First-principles data

Q: What does GGA-PBEsol give for hexagonal V₄InAlC₂ in P6̄m2?
A: The B_0 is 176 GPa.